DFT results

GGA-PBEsol run on LaCu2 (space group P6/mmm), Y substituting for La, 1 in 12 finished: a = 4.263 Å, unit-cell parameter c = 3.725 Å, average distance from the dopant site to its 12 nearest neighbors = 3.037 Å, per-atom volume change ΔV/V0 = -0.668 %
GGA-PBEsol run on trigonal indium gallium nitride (InGa2N3) (space group P3m1), Mg_Ga defect (site 2 of 4), with 8.33% magnesium finished: a = 3.298 Å, unit-cell parameter c = 16.22 Å, average distance from the dopant site to its 4 nearest neighbors = 2.090 Å, per-atom volume change ΔV/V0 = 0.323 %
r2SCAN meta-GGA run on monoclinic tantalum vanadium oxide (TaVO5) (space group P2_1/m), N_O defect (site 2 of 5), with 5% nitrogen finished: a = 3.903 Å, cell parameter along the b axis = 3.746 Å, unit-cell parameter c = 12.43 Å, average distance from the dopant site to its 2 nearest neighbors = 2.004 Å, per-atom volume change ΔV/V0 = 0.583 %
GGA-PBE run on monoclinic SiGe2N4 (space group P2_1/m) finished: a = 7.938 Å, cell parameter along the b axis = 3.045 Å, unit-cell parameter c = 7.970 Å
GGA-PBE run on rhombohedral ruthenium cobalt silicide (RuCo3Si4) (space group R3) finished: a = 6.384 Å, unit-cell parameter c = 7.872 Å
GGA-PBE run on Ti4SiPd (space group P-6m2) finished: a = 4.478 Å, unit-cell parameter c = 5.491 Å, ρ = 5.677 g/cm^3, average distance from each atom to its closest neighbor = 2.554 Å, minimum interatomic distance = 2.491 Å
GGA-PBEsol run on rhombohedral gold indium telluride (AuInTe2) (space group R3m) finished: a = 4.559 Å, unit-cell parameter c = 21.93 Å, ρ = 7.155 g/cm^3, average distance from each atom to its closest neighbor = 2.750 Å, minimum interatomic distance = 2.667 Å
GGA-PBE run on In2GaAl2Sb5 (space group Cm), Ge substituting for Al (site 1 of 2), 1 in 6 finished: a = 7.870 Å, cell parameter along the b axis = 4.543 Å, unit-cell parameter c = 18.58 Å, average distance from the dopant site to its 4 nearest neighbors = 2.782 Å, per-atom volume change ΔV/V0 = 0.658 %
GGA-PBE run on rhombohedral ScInGaAlS6 (space group R3), Zn_Ga defect, 1 of 4 replaced finished: a = 6.348 Å, unit-cell parameter c = 17.32 Å, average distance from the dopant site to its 6 nearest neighbors = 2.521 Å, per-atom volume change ΔV/V0 = 0.126 %
GGA-PBEsol run on zinc-blende SnC (space group F-43m) finished: a = 5.027 Å, ρ = 6.833 g/cm^3, average distance from each atom to its closest neighbor = 2.177 Å, average bond length from C to its 4 closest atoms = 2.177 Å
GGA-PBE run on trigonal ordered Ga0.5In0.5P0.5Sb0.5 (space group P3m1) finished: a = 4.292 Å, unit-cell parameter c = 7.062 Å, ρ = 4.971 g/cm^3, average distance from each atom to its closest neighbor = 2.518 Å, average bond length from P to its 4 closest atoms = 2.561 Å
GGA-PBE run on monoclinic ordered Hf0.75Zr0.25O2 (space group P2/m) finished: a = 4.881 Å, cell parameter along the b axis = 3.246 Å, unit-cell parameter c = 9.768 Å
GGA-PBEsol run on TiMoN (space group Imma) finished: a = 4.139 Å, cell parameter along the b axis = 4.255 Å, unit-cell parameter c = 8.031 Å, ρ = 7.410 g/cm^3, average distance from each atom to its closest neighbor = 2.022 Å, minimum interatomic distance = 1.988 Å
GGA-PBE run on rhombohedral Cs2PtCl3I3 (space group R3m) finished: a = 8.033 Å, unit-cell parameter c = 19.37 Å, ρ = 4.364 g/cm^3, average distance from each atom to its closest neighbor = 2.813 Å, minimum interatomic distance = 2.397 Å
GGA-PBEsol run on IrRu (space group R-3m), Pt substituting for Ru, 1 in 16 finished: a = 2.686 Å, unit-cell parameter c = 13.21 Å, average distance from the dopant site to its 12 nearest neighbors = 2.711 Å, per-atom volume change ΔV/V0 = 0.330 %
GGA-PBEsol run on triclinic SiSSe (space group P1) finished: a = 5.912 Å, cell parameter along the b axis = 6.009 Å, unit-cell parameter c = 8.012 Å, ρ = 3.262 g/cm^3, average distance from each atom to its closest neighbor = 2.193 Å, average bond length from Si to its 4 closest atoms = 2.217 Å [lab value: SiSSe (phase not stated): density = 2.63 g/cm³ (orthorhombic, shock-synthesised)]
r2SCAN+rVV10 run on orthorhombic tin oxide (SnO) (space group Pmn2_1) finished: a = 3.303 Å, cell parameter along the b axis = 5.757 Å, ρ = 5.884 g/cm^3, average distance from each atom to its closest neighbor = 2.117 Å, mean interlayer spacing ⟨d⟩ = 5.758 Å [lab value: SnO (tetragonal, P4/nmm): density = 6.446 g/cm³ (273 K)]
r2SCAN meta-GGA run on trigonal hafnium tantalum aluminum carbide (HfTaAlC) (space group P-3m1) finished: a = 3.166 Å, unit-cell parameter c = 14.12 Å
GGA-PBE run on orthorhombic zinc sulfide (ZnS) (space group Cmc2_1), As_S defect, 12.5% As doping, -1% biaxial strain in the (10-10) plane finished: a = 3.808 Å, cell parameter along the b axis = 6.798 Å, unit-cell parameter c = 6.244 Å, average distance from the dopant site to its 4 nearest neighbors = 2.407 Å, per-atom volume change ΔV/V0 = 1.219 %
GGA-PBEsol run on trigonal Cd5HgS3Te3 (space group P3m1), Bi_Te defect (site 2 of 3), 1 of 9 replaced finished: a = 4.330 Å, unit-cell parameter c = 21.63 Å, average distance from the dopant site to its 4 nearest neighbors = 2.811 Å, per-atom volume change ΔV/V0 = 0.235 %
r2SCAN+D3(BJ) run on trigonal hafnium tantalum telluride (HfTaTe4) (space group P-3m1), Bi_Hf defect, 1 of 4 replaced finished: a = 3.889 Å, unit-cell parameter c = 13.55 Å, average distance from the dopant site to its 6 nearest neighbors = 3.003 Å, per-atom volume change ΔV/V0 = 2.949 %
GGA-PBE run on Pb2SSe (space group R-3m) finished: a = 4.322 Å, unit-cell parameter c = 21.18 Å, ρ = 7.642 g/cm^3, average distance from each atom to its closest neighbor = 3.037 Å, minimum interatomic distance = 3.018 Å
GGA-PBEsol run on Ga4P3As (space group Amm2) finished: a = 3.883 Å, cell parameter along the b axis = 7.768 Å, unit-cell parameter c = 10.99 Å, ρ = 4.476 g/cm^3, average distance from each atom to its closest neighbor = 2.365 Å, average bond length from P to its 4 closest atoms = 2.366 Å
GGA-PBEsol run on trigonal ordered Al0.25Ga0.75N (space group P3m1) finished: a = 3.164 Å, unit-cell parameter c = 10.28 Å, ρ = 5.444 g/cm^3, average distance from each atom to its closest neighbor = 1.924 Å, average bond length from Al to its 4 closest atoms = 1.910 Å